{"formula": "MgZn2Te3", "sg": "Cmc21", "case": "neutral missing Zn atom (site 1 of 2), 24-atom host supercell, chemical potentials taken from the elemental phases", "xc": "r²SCAN", "ΔE_f [eV]": 2.83}
{"formula": "UVC2", "sg": "Pnma", "case": "neutral missing U atom, 32-atom host supercell, chemical potentials taken from the elemental phases", "xc": "HSE06", "remark": "doubtful: it includes the strain energy of another functional's geometry", "ΔE_f [eV]": 6.27}
{"formula": "LaIrRhSnP", "sg": "P4/nmm", "case": "neutral missing La atom, 30-atom host supercell, chemical potentials taken from the elemental phases", "xc": "OFR2", "remark": "doubtful: it includes the strain energy of another functional's geometry", "ΔE_f [eV]": 4.77}
{"formula": "ordered Cd0.5Hg0.375Zn0.125S", "sg": "Pm", "case": "neutral missing S atom (site 7 of 8), 32-atom host supercell, chemical potentials taken from the elemental phases", "xc": "r2SCAN+SOC", "remark": "doubtful: it includes the strain energy of another functional's geometry", "ΔE_f [eV]": 3.01}
{"formula": "Sc2ZrCo3", "sg": "P-3m1", "case": "neutral missing Sc atom (site 1 of 3), 36-atom host supercell, chemical potentials taken from the elemental phases", "xc": "r²SCAN", "ΔE_f [eV]": 4.20}
{"formula": "Fe2Co2PtNi3", "sg": "Pmm2", "case": "neutral Co vacancy (next to 2 Co, 4 Fe, 4 Ni and 2 Pt), 32-atom cell, from the pure elements", "xc": "MACE-MPA-0 (machine-learned potential)", "ΔE_f [eV]": 1.56}
{"formula": "Pb6Se5Te", "sg": "Pmmm", "case": "neutral missing Pb atom (site 4 of 4), 24-atom host supercell, chemical potentials taken from the elemental phases", "xc": "HSE06", "remark": "doubtful: it includes the strain energy of another functional's geometry", "ΔE_f [eV]": 2.67}
{"formula": "CoPtNi6", "sg": "P4/mmm", "case": "neutral missing Pt atom, 32-atom host supercell, chemical potentials taken from the elemental phases", "xc": "PBEsol", "ΔE_f [eV]": 1.90}
{"formula": "Ti3C2O", "sg": "C2/m", "case": "neutral missing Ti atom (site 2 of 2), 36-atom host supercell, chemical potentials taken from the elemental phases", "xc": "rev-vdW-DF2", "remark": "doubtful: it includes the strain energy of another functional's geometry", "ΔE_f [eV]": 5.03}
{"formula": "SnGe13", "sg": "Cm", "case": "neutral missing Ge atom (site 8 of 13), 42-atom supercell, Ge-rich conditions", "xc": "LDA", "remark": "doubtful: it includes the strain energy of another functional's geometry", "ΔE_f [eV]": 2.58}
{"formula": "La3Pt4Ge4", "sg": "Immm", "case": "neutral La vacancy (12-fold site), 33-atom cell, from the pure elements", "xc": "BEEF-vdW", "remark": "doubtful: it includes the strain energy of another functional's geometry", "ΔE_f [eV]": 4.09}
{"formula": "Pb6SnSe4Te3", "sg": "Cm", "case": "neutral missing Pb atom (site 1 of 6), 42-atom host supercell, chemical potentials taken from the elemental phases", "xc": "r²SCAN", "ΔE_f [eV]": 1.99}
{"formula": "Cd3Hg3S2Te4", "sg": "Pm", "case": "neutral Cu interstitial, 24-atom host supercell, chemical potentials taken from the elemental phases", "xc": "r²SCAN", "ΔE_f [eV]": 1.06}
{"formula": "La2Rh4AlGe3", "sg": "P-4m2", "case": "neutral antisite Al on the La sublattice, 40-atom host supercell, chemical potentials taken from the elemental phases", "xc": "vdW-DF3-opt1", "remark": "doubtful: it includes the strain energy of another functional's geometry", "ΔE_f [eV]": 2.97}
{"formula": "Al6P2As3Sb", "sg": "Pmm2", "case": "neutral missing Al atom (site 2 of 6), 24-atom host supercell, chemical potentials taken from the elemental phases", "xc": "PBEsol", "ΔE_f [eV]": 4.36}
{"formula": "ordered Hf0.5Zr1.5N", "sg": "Cmmm", "case": "neutral missing N atom (site 1 of 3), 24-atom host supercell, chemical potentials taken from the elemental phases", "xc": "SevenNet-l3i5 (machine-learned potential)", "ΔE_f [eV]": 3.59}